Calculated properties

| compound | space group | method | remark | optical absorption edge at 1 μm⁻¹ (direct transitions only) [eV] | computed absorption onset relative to the band gap [eV] | optical absorption edge at 10 μm⁻¹ (direct transitions only) [eV] | direct optical absorption coefficient α at λ = 589 nm [per μm] | ideal solar conversion efficiency of a 0.5 micron thick PV cell without phonon-assisted absorption [%] |
|---|---|---|---|---|---|---|---|---|
| SrTb2O4 | Pnma | r2SCAN shifted to the HSE06 gap | 4f levels left out | 5.78 | 0.61 | 6.25 | 0.00 | 0.0 |
| protoamphibole Mg₇Si₈O₂₂F₂ | - | r2SCAN shifted to the HSE06 gap | - | 7.48 | 0.57 | 8.61 | 0.00 | 0.0 |
| BaCa2WN4 | Pbca | r2SCAN shifted to the HSE06 gap | - | 3.68 | 0.03 | 3.81 | 0.00 | 0.6 |
| CsFeSbF₆ | P1 | r2SCAN+U shifted to the HSE06 gap | - | 5.60 | 1.54 | 5.71 | 0.00 | 0.0 |
| TbInSnCl₆ | P312 | r2SCAN+rVV10 shifted to the HSE06 gap | 4f levels left out | 4.10 | 0.07 | 4.50 | 0.00 | 0.0 |
| BaLaBS4 | P21/m | r2SCAN shifted to the HSE06 gap | - | 3.49 | 0.38 | 4.00 | 0.00 | 1.4 |
| C₁₆H₈N₆ | P2₁/c | r2SCAN+rVV10 shifted to the HSE06 gap | - | 3.04 | 0.02 | 4.21 | 0.00 | 2.8 |
| YAgBr4 | C2/m | r2SCAN+rVV10 shifted to the HSE06 gap | - | 4.24 | 1.03 | 4.63 | 0.00 | 0.1 |
| CuTiTeO₆ | C2/c | r2SCAN shifted to the HSE06 gap | - | 3.65 | 0.18 | 3.77 | 0.00 | 0.7 |
| Na₂MgGeO₄ | Pc | r2SCAN shifted to the HSE06 gap | - | 5.49 | 0.32 | 5.93 | 0.00 | 0.0 |
| K₃Hg₂Cl₂F₅ | I4/mmm | r2SCAN shifted to the HSE06 gap | - | 4.40 | 1.39 | 4.82 | 0.00 | 0.0 |
| RaMnPoO6 | P312 | r2SCAN shifted to the HSE06 gap | - | 3.16 | 0.24 | 3.68 | 0.00 | 3.3 |
| C₆H₁₂CaN₄O₉S₂ | P1̄ | r2SCAN+rVV10 shifted to the HSE06 gap | - | 5.94 | 0.00 | 6.18 | 0.00 | 0.0 |
| Cs₂ThF₆ | Immm | r2SCAN shifted to the HSE06 gap | - | 9.00 | 0.47 | 9.27 | 0.00 | 0.0 |
| C12H16N3O2 | C2/c | r2SCAN+rVV10 shifted to the HSE06 gap | - | 2.93 | 0.37 | 2.99 | 0.00 | 2.8 |
| NaIn₂MoF₈ | C2/m | r2SCAN+U shifted to the HSE06 gap | - | 3.42 | 0.05 | 4.00 | 0.00 | 1.5 |
| LiCaP₃O₉ | P1̄ | r2SCAN shifted to the HSE06 gap | - | 8.41 | 0.68 | 9.34 | 0.00 | 0.0 |
| C₆H₆AgN₃O₅ | P1̄ | r2SCAN+rVV10 shifted to the HSE06 gap | - | 3.65 | 0.51 | 4.37 | 0.00 | 0.9 |
| EuCl2 | Pnma | r2SCAN+rVV10 shifted to the HSE06 gap | - | 3.48 | 0.11 | 4.32 | 0.00 | 1.3 |
| SrYAgF6 | P-31c | r2SCAN shifted to the HSE06 gap | - | 6.79 | 1.60 | 8.17 | 0.00 | 0.0 |
| Rb₄SrF₆ | R3̄c | r2SCAN shifted to the HSE06 gap | - | 7.92 | 0.04 | 9.07 | 0.00 | 0.0 |
| NdP₅O₁₄ (neodymium ultraphosphate) | P2₁/c | r2SCAN shifted to the HSE06 gap | 4f levels left out | 8.13 | 0.59 | 8.59 | 0.00 | 0.0 |
| Li₃RhO₃ | R3̄ | r2SCAN shifted to the HSE06 gap | - | 3.64 | 0.09 | 3.71 | 0.00 | 0.7 |
| SiP₂O₇ (silicon diphosphate) | P6₃/m | r2SCAN shifted to the HSE06 gap | - | 9.02 | 0.83 | 10.02 | 0.00 | 0.0 |
| CsCuScCl₅ | C2/c | r2SCAN+rVV10 shifted to the HSE06 gap | - | 3.23 | 0.08 | 3.43 | 0.00 | 2.7 |
| wakefieldite (yttrium vanadate) | - | r2SCAN shifted to the HSE06 gap | - | 4.85 | 0.36 | 5.24 | 0.00 | 0.0 |
| CsRbGeF₆ | P312 | r2SCAN shifted to the HSE06 gap | - | 8.64 | 0.60 | 9.22 | 0.00 | 0.0 |
| KYbW₂O₈ (potassium ytterbium double tungstate) | C2/c | r2SCAN shifted to the HSE06 gap | - | 4.74 | 0.01 | 7.95 | 0.00 | 0.0 |
| TlV(SO4)2 | R-3 | r2SCAN+U shifted to the HSE06 gap | - | 3.51 | 0.18 | 5.08 | 0.00 | 0.8 |
| FrNiBr₃ | P6₃/mmc | r2SCAN+U+rVV10 shifted to the HSE06 gap | - | 3.82 | 0.13 | 4.09 | 0.00 | 0.3 |
| Rb₂KCdBr₅ | I4/mcm | r2SCAN+rVV10 shifted to the HSE06 gap | - | 4.28 | 0.21 | 5.02 | 0.00 | 0.0 |
| Rb₂BaU₂O₇ | I4/mmm | r2SCAN+U shifted to the HSE06 gap | - | 5.12 | 1.36 | 5.43 | 0.00 | 0.1 |